the transition state for diffusion of F into the Si/Ti-terminated TiSi(210) surface, axes b < c < a, the most weakly bound atom of an adsorbed layer of 5.1 F atoms/nm² (5 per cell), with the others left on the surface, between its most stable site on the surface and that up to 2.15 Å deep by rev-vdW-DF2 -> vibrational frequency of F in the fixed host (lower of two modes across the path) 339 cm⁻¹, vibrational frequency of F in the fixed host (higher of two modes across the path) 427 cm⁻¹
hydroxylated wurtzite ZnO(0001) (5.6 bridging OH/nm²), surface Zn atom (bonded to 4 O; 1.2 Å below the adsorbate-free surface's top heavy atom; one of 2 alike) beside the adsorbed product of the step O-H* + In(acac)3 → O-In(acac)2* + Hacac, θ = 0.92 nm⁻² by r2SCAN ΔSCF on r2SCAN+rVV10 geometries (remark: its lab check passed, but had no case like this; the slab has an unscreened polarization field; the product may have lower forms) -> final-state (screening) part of the Zn 2p3/2 shift (relative to the substrate's own line) 0.11 eV
amorphous GeO2, one Ar atom, at one cell's bottleneck, in a ring of 11 Ge and 11 O atoms, centred 1.79 Å from the nearest atom of the undisturbed glass, closest contact Ar to O 2.65 Å by r2SCAN+rVV10 (remark: not checked against measurements; a learned potential made the glass) -> barrier to permeation (highest point of the easiest path through the glass, relative to the free gas) 1.52 eV, barrier to diffusion (highest point of the easiest path through the glass, relative to the lowest site) 1.73 eV, zero-point correction to the barrier to permeation 0.02 eV
wurtzite GaN [P63mc], Li–P complex (Li_i–P_N), charge +1, atom: Ga with 3 N at 1.88 to 1.99 Å, 1 P at 2.22 Å and 1 Li at 2.34 Å, 2.2 Å from the defect by r2SCAN ΔSCF (remark: such values missed their lab check, which had only other elements) -> core-level Ga 2p binding-energy shift (relative to the perfect crystal) 0.51 eV, initial-state part of the Ga 2p shift (relative to the perfect crystal) 0.79 eV, final-state (screening) part of the Ga 2p shift (relative to the perfect crystal) -0.28 eV
monoclinic InGaZnO4 [P2/m], W incorporated on the Ga sublattice, Ga and Zn ordered in rows, charge +2, spin 1/2, about Cs symmetry, nucleus: In with 6 O at 2.15 to 2.32 Å, 3.73 Å from the atom with the most spin by r2SCAN on HSE06 geometries (remark: sensitive to the k-mesh; the isotropic part lacks core polarization) -> isotropic ¹¹⁵In hyperfine coupling a 99.9 MHz, axial ¹¹⁵In hyperfine coupling b (A∥ = a + 2b) 3.93 MHz
reaction MoH2Cp2(g) + 2 SiH4(g) → MoSi2(s) + 10/3 C2H2(g) + 10/3 CH4(g) by optB88-vdW//rev-vdW-DF2 (remark: this method missed its lab check, putting depositions too far uphill) -> electronic reaction energy 1.61 eV, reaction free energy with each gas at 1 bar (200 °C) -0.84 eV, reaction free energy with each gas at 1 bar (300 °C) -1.41 eV, reaction free energy with each gas at 1 bar (400 °C) -1.99 eV
orthorhombic HfO2 [Pca21], Si–Si complex (Si_Hf–Si_Hf), charge -1, spin 1/2, about C1 symmetry, nucleus: O with 2 Si at 1.69 to 1.81 Å and 1 Hf at 2.53 Å, 1.69 Å from the atom with the most spin by hybrid DFT (HSE06) (remark: this charge is never the stable one; the electron may be partly the host's own; the sign means little, as η is near 1) -> quadrupole coupling eQVzz/h of ¹⁷O -5.06 MHz, field-gradient asymmetry η 0.90
complex formed by MoF5 and SiH3N(CH3)2 in the gas phase before they exchange ligands to produce Mo(N(CH3)2)F4 and SiH3F, doublet state by PW6B95-D3(BJ)//ωB97X-D3(BJ) (remark: not checked against measurements) -> enthalpy at 298 K relative to the separated reactants -123.8 kJ/mol
amorphous In-Ga-Zn oxide (In:Ga:Zn = 3:2:1), O atom (bonded to 1 In, 1 Ga and 1 Zn at 1.83 to 2.11 Å), defect-free, quenched sample 8 by r2SCAN with semicore states (remark: such values missed their lab check; a learned potential made the glass; the sign means little, as η is near 1) -> quadrupole coupling C_Q of ¹⁷O 4.43 MHz
3-atom Pt cluster on H-covered Si(100)-(2×1), each dimer atom bearing one H, lowest-energy configuration found, surface reaction allowed by DFT-PBEsol (remark: the same calculation in r2SCAN+rVV10 missed its lab check; an atom lies within the surface; it reacts with the surface, and a lower structure may well be missing) -> binding energy per atom against isolated adatoms (positive if bound) 0.27 eV, energy per atom relative to the bulk metal 0.19 eV
atomic H coadsorbed with a pre-existing Cl adlayer (7.8 atoms nm⁻²) on Si-terminated NiSi2(111), cell cross-section 1.15 nm^2 by rev-vdW-DF2 -> shortest bond from adsorbate H to surface Ni 1.54 Å, shortest bond from adsorbate H to surface Si 1.76 Å
reaction cyclo[C(CCH2)CCHCHCH]* → cyclo[CCCHCHCH]* + CH2C* on Co/Si-terminated CoSi2(110) by rev-vdW-DF2 (remark: the barrier may be too low, as DFT didn't follow the whole path) -> C-C distance in the transition state (breaking bond) 2.36 Å, magnitude of the transition state's imaginary frequency (rigid slab) 143 cm-1, net Bader charge on the adsorbate in the transition state -2.48 e, zero-point correction to the forward barrier -0.09 eV
HCOOH/GaAs(110) adsorption system with a bare substrate, coverage 0.74 × 10¹⁴ cm⁻², molecular state by HSE06-D3//r2SCAN+rVV10 (remark: the same calculation in r2SCAN+rVV10 missed its lab check) -> adsorption energy (negative if bound) -0.89 eV
Ge at the Cu(111)/TaN(0001) coincidence interface with Ta-terminated WC-type TaN, most open Cu site, solute density 1/0.66 nm⁻², coincidence cell 4:3, twist 30°, ε(TaN) = -0.6%, -0.6% by DFT (r2SCAN) (remark: not checked against measurements; an idealized interface, with no sites tried inside the TaN) -> segregation energy from a substitutional site in bulk Cu (negative if bound) -0.28 eV
α-Al2O3 [R-3c], Ag on Al's site, charge +1, spin 1/2, about C1 symmetry, nucleus: O with 4 Al at 1.84 to 2.01 Å, 4.22 Å from the atom with the most spin by PBEsol on HSE06 geometries -> isotropic ¹⁷O hyperfine coupling a -5.90 MHz, axial ¹⁷O hyperfine coupling b (A∥ = a + 2b) -3.85 MHz, quadrupole coupling eQVzz/h of ¹⁷O 2.02 MHz, net spin on the atom (in its Voronoi cell) 0.023 electrons
cubic Mo [Im-3m], I hopping between interstitial positions, highest-lying saddle configuration for diffusion in 3D, iodine neighboured by 8 Mo, host molybdenum dislodged from lattice sites by DFT (r2SCAN) -> shortest I-Mo distance 2.37 Å, distance of I from the nearest ideal Mo site (a vacated one) 1.62 Å, length of I's hop 1.12 Å
unsupported 6-cation-layer HfO2 (101) slab cleaved from the tetragonal P42/nmc phase, indexed using lattice constants 3.6 × 3.6 × 5.2 Å, uncoated, 1 V_O and 2 Hf-site Dy per lateral cell of 45 Å², dopants confined to the outermost cation plane by r2SCAN+rVV10 (remark: not checked against measurements; the doped film is only metastable) -> mean change on doping in the bond vectors of cation layer 1 (counted from the face near the dopants) 0.40 Å, mean change on doping in the bond vectors of cation layer 2 (counted from the face near the dopants) 0.43 Å, mean change on doping in the bond vectors of cation layer 3 (counted from the face near the dopants) 0.11 Å, mean change on doping in the bond vectors of cation layer 4 (counted from the face near the dopants) 0.04 Å, mean change on doping in the bond vectors of cation layer 5 (counted from the face near the dopants) 0.01 Å, mean change on doping in the bond vectors of cation layer 6 (counted from the face near the dopants) 0.02 Å
w-AlN, vacancy–Sc complex (V_Al–Sc_Al), spin state with total moment 1 μB for defect charge -2 and 0 μB for defect charge -3, metastable form of the defect at charge -2 by DFT (r2SCAN) (remark: the carrier moves to other atoms on the way, and a lower barrier may exist; such barriers missed their lab check, and real ones can be far lower) -> Marcus capture barrier (hole capture at charge -3) 1.09 eV
reaction TiCp(NH)Cl3* → TiCpCl3* + NH* on N/Ti-terminated TiN(100) by harmonic transition-state theory on rev-vdW-DF2 (remark: this method missed its lab check on barriers; an adsorbed state has a lower form, perhaps behind a barrier) -> log10 of the backward rate constant in s⁻¹ (300 °C, per site at unit coverages) 7.1
Ti(CH3)Cl3* → Ti(CH3)Cl2* + Cl* on the Si/Ti-terminated C54-TiSi2(131) surface (lattice parameters a < b < c) by rev-vdW-DF2 (remark: this method puts whole depositions too far uphill) -> reaction energy (each species adsorbed separately) -0.88 eV
zinc-blende SiGe [F-43m], Re on Si's site, an ordered alloy, in its lowest form at each charge by hybrid DFT (HSE06) (remark: not checked against measurements) -> relaxation volume (charge 0) 3.4 Å³, slope of the formation energy with tensile biaxial strain in the (001) plane (charge 0, minimum over orientations) -30 meV/%, slope of the formation energy with tensile biaxial strain in the (001) plane (charge 0, maximum over orientations) -9 meV/%, slope of the formation energy with tensile strain under uniaxial stress along [110] (charge 0, minimum over orientations) -14 meV/%, slope of the formation energy with tensile strain under uniaxial stress along [110] (charge 0, maximum over orientations) -4 meV/%
rutile TiO2 [P42/mnm], vacancy–Ga complex (V_O–Ga_Ti), charge 0, spin 1/2, about C1 symmetry, nucleus: O with 3 Ti at 1.84 to 2.02 Å, 2.02 Å from the atom with the most spin by hybrid DFT (HSE06) (remark: the defect's images may have set the spin's place) -> principal ¹⁷O hyperfine value (smallest in size) 0.47 MHz, principal ¹⁷O hyperfine value (middle in size) 8.30 MHz, principal ¹⁷O hyperfine value (largest in size) 10.7 MHz, core-polarization part of the isotropic ¹⁷O hyperfine coupling -1.29 MHz
a shorted capacitor of tetragonal (P4mm) BaTiO3 (001) between Pt(001) electrodes, 17 cation planes thick, ending in BaO, fcc Pt strained to fit the film, abrupt single-domain model, with La in place of all the outermost cations at its top interface, polarized away from the top interface by r2SCAN+rVV10 (remark: not checked against measurements) -> out-of-plane zero-field polarization of the structure in the film's middle 36.1 μC/cm², electric displacement field in the film's middle 36.5 μC/cm², out-of-plane strain in the film's middle (relative to the bulk at the same in-plane lattice) 0.1 %, mean out-of-plane polar cation-anion offset in the bulk 0.14 Å
the reaction SiHCl3* → SiCl3* + H* on Si-terminated Mo3Si(110) precovered with 11.8 N per nm², 1.35 nm² cell by rev-vdW-DF2 (remark: this method missed its lab check on clean surfaces' barriers; the surface itself rearranges; the layer rearranges into a lower form than its reference; the layer has a lower arrangement that the search missed; counts from the reactant's rearranged layer; may include a further rebuilding of the surface) -> activation barrier from the adsorbed reactant 0.53 eV